optB88-vdW//rev-vdW-DF2 run on F(ads) on Mo(321) (remark: the same calculation in rev-vdW-DF2 missed its lab check on binding energies) finished: harmonic free energy of adsorption at 10 Pa (200 °C) = -4.77 eV, harmonic free energy of adsorption at 10 Pa (300 °C) = -4.56 eV, harmonic free energy of adsorption at 10 Pa (400 °C) = -4.35 eV